DFT results

- Na4RuIr3Ge4 (sodium ruthenium iridium germanide) (P-42m, no. 111): r2SCAN formation energy -0.36 eV per atom
- CsBeScSe3 (cesium beryllium scandium selenide) (Cmcm, no. 63), As_{Se}: the study of a defect (r²SCAN, against HSE06's band edges, with one trapped carrier's self-interaction removed) defect's formation energy in mid-gap, under the growth that favours it 0.43 eV
- Sc7Ga(AsO4)8 (Cmm2), no spin: r2SCAN density 4.54 g/cm³, cohesive energy 5.36 eV/atom
- KNa2BiTe3 (potassium sodium bismuth telluride) (P213, no. 198), (110)-oriented surface: r2SCAN surface energy 0.23 J/m²
- Cd(NH3)F2 (R3m): r2SCAN density 4.06 g/cm³, energy above competing phases 62 meV/atom, cohesive energy 3.32 eV/atom
- CaC2-type BaO2: an optimally tuned hybrid with spin-orbit coupling calculated band gap 5.24 eV
- Ti2NbCd2N2 (titanium niobium cadmium nitride) (R3m, no. 160), (0001)-oriented surface, slab: large: r2SCAN adsorption energy of H by r2SCAN 0.18 eV
- BaY2O2 (barium yttrium oxide) (I4/mmm, no. 139): r²SCAN+rVV10 bulk modulus 36 GPa
- Mn3Fe9Co (P1): r2SCAN shear modulus 71 GPa, Young's modulus 180 GPa
- OsIrSiP7 (Pc, no. 7): r2SCAN bulk modulus 169 GPa
- beta-Mg2SiO4: r²SCAN+U, scaled to measurement energy of Mn²⁺'s emission from r2SCAN+U 1.59 eV
- Bi2Mg4O9 (P-3c1): r2SCAN formation energy -1.99 eV per atom